Calculated properties

When RbNa5As2 [P3m1] is calculated with TASK, the onset energy of strong light absorption (abs. coeff. 10/μm) is 2.823 eV, the reflectance R at λ = 589 nm is 17.65 %, the refractive index n (λ = 589 nm) is 2.436, the imaginary part of the refractive index at 589 nm is 0.162, the refractive index n (λ = 193 nm) is 1.583 and the imaginary part of the refractive index at 193 nm is 1.379. When the point defect Hf_W in WAl5 [P6322] (1/6 substitution) is calculated with PBEsol, the density of states N(E) averaged over approximately EF ± 0.4 eV is 0.256 states/eV per atom. We ran PBEsol on CaY2O2 (100) [I4/mmm] (film thickness 9.7 Å) and found that its calculated band gap is 0.00 eV. We ran PBEsol on Zr substituting for Nb (site 2 of 2) in Nb2MoO8 [P1] (1 in 6) and found that its calculated largest energy gap near the Fermi level is 1.888 eV and its calculated HOMO-LUMO energy gap ΔEHL is 0.000 eV. When a (10-10) film of Hf2AlB6 (about 9 Å thick ({11-20} on the underlying hexagonal axes), with Nb for the outermost Hf) is calculated with PBEsol, the E_vac − EF is 4.85 eV. When Sr2ZnNBi (010) [P21/m] (film thickness 4.2 Å) is calculated with r2SCAN+D3(BJ)-ATM, the surface energy γ is 0.72 J/m2. When Mn2FeNi (100) [I-4m2] (film thickness 5.2 Å) is calculated with PBEsol (remark: doubtful), the total magnetic moment per atom is 0.96 Bohr magnetons per atom. We ran r2SCAN+SOC on the (100) surface of CsLiCdTe2 [I-4m2] (6.9 Å film) (remark: doubtful: it includes the strain energy of another functional's geometry) and found that its surface energy γ is 0.42 J/m2. We ran HSE06 on the point defect H_O in spinel Ni2GeO4 (1/16 substitution) and found that its calculated largest energy gap near the Fermi level is 2.095 eV, its calculated HOMO-LUMO energy gap ΔEHL is 2.095 eV, its net spin magnetic moment per cell is 15 μ_B and its maximum local spin moment is 1.718 μ_B. We ran PBEsol on Ba substituting for Sr (9-fold site) in Sr2Ir2InSi [P4mm] (1 in 8) and found that its density of states N(E) averaged over approximately EF ± 0.4 eV is 0.470 states/eV per atom. We ran rVV10 on a freestanding sheet of Bi2Sb4Se4Te5 [Cm] (2-layer slab) and found that its calculated smallest valence-to-conduction band gap at the same k-point is 0.237 eV. When the point defect Va_Sn^× in SnSi2Ge3 [Cc] (36-atom supercell, referenced to the pure elements) is calculated with PBEsol (remark: doubtful), the E_form is 2.46 eV. When NiCu2Al (100) [I-4m2] (film thickness 7.2 Å) is calculated with HSE06 (remark: doubtful), the density of states N(E) averaged over approximately EF ± 0.2 eV is 0.285 states/eV per atom. When MgPdGa (100) [I4mm] (film thickness 6.5 Å) is calculated with PBEsol, the E_vac − EF is 3.81 eV. When CaGa2Al2 (100) [P4/nmm] (film thickness 8.6 Å) is calculated with PBEsol, the surface energy γ is 0.85 J/m2. When CoNi3Cu2 [P3m1] is calculated with PBEsol, the B0 is 209 GPa. When Cr3NAs [I4/mcm] is calculated with PET-OMat-S (machine-learned potential), the formation energy is -0.30 eV per atom. When Ba2V3O9 [P21] is calculated with AM05, the maximum local spin moment is 0.910 μ_B. We ran HISS+SOC on Ba4SnP (101) [P4/mmm] (film thickness 4.6 Å) and found that its E_vac − EF is 1.99 eV. We ran r2SCAN on the (101) surface of MgScNi [P4/mmm] (9.1 Å film) and found that its mean NN distance is 2.625 Å, its slab thickness between the outermost nuclei is 7.774 Å and its minimum nearest-neighbour distance is 2.421 Å. When the point defect Ge_Bi in BiAlO3 [P4mm] (1/8 substitution) is calculated with r2SCAN (remark: doubtful), the calculated largest energy gap near the Fermi level is 0.929 eV. When the point defect Sc_Ba in LiBaP [P-6m2] (1/8 substitution) is calculated with r2SCAN+rVV10, the substitutional energy is 1.84 eV. When TaNb3Au8 [Immm] is calculated with r2SCAN, the density of states N(E) averaged over approximately EF ± 0.4 eV is 0.326 states/eV per atom, the shear modulus (VRH average) is 70.15 GPa, the VRH Young's modulus is 188.4 GPa, the ΔE_mix vs. P6/mmm NbAu2 and P6/mmm TaAu2 is -1.336 meV per atom, the Poisson's ratio from the Hill-averaged bulk and shear moduli is 0.343 and the polycrystalline longitudinal sound velocity is 4.228 km/s. When the point defect Bi_S (next to 1 Co and 3 Cr) in Cr4CoGaS8 [F-43m] (1/32 substitution) is calculated with MS0, the calculated largest energy gap near the Fermi level is 0.362 eV and the calculated HOMO-LUMO energy gap ΔEHL is 0.133 eV. We ran HSE06 on a slab model of the (010) surface of GaAl2N3 (thickness ≈ 14 Å, indexed as {110} in the underlying cubic cell) and found that its calculated smallest valence-to-conduction band gap at the same k-point is 3.752 eV. When Ru2AlP (100) [Cmcm] (film thickness 4.6 Å) is calculated with PBEsol, the density of states N(E) averaged over approximately EF ± 0.2 eV is 0.894 states/eV per atom. When the point defect Cu_Sn in chalcopyrite ZnSnAs2 [I-42d] (1/10 substitution) is calculated with LDA, the calculated HOMO-LUMO energy gap ΔEHL is 0.000 eV. We ran HSE06 on Y2Al3Si2 [C2/m] and found that its calculated band gap is 0.00 eV. When the point defect Bi_P in GaP (1/16 substitution) is calculated with SevenNet-0 (machine-learned potential), the substitutional energy is 1.23 eV. When K2Na2OBr2 [I4/mmm] is calculated with HSE06@PBE, the calculated band gap is 2.69 eV. We ran LDA on a (110) film of Pd2InAl (about 9 Å thick, with Hf for the outermost Al) and found that its density of states N(E) averaged over approximately EF ± 0.2 eV is 0.605 states/eV per atom. When the point defect Va_Ni^× (next to 4 Co, 4 Mn and 4 Ni) in Mn2Co3Ni3 [P4mm] (32-atom supercell, referenced to the pure elements) is calculated with PET-OMat-S (machine-learned potential), the E_form is 1.90 eV.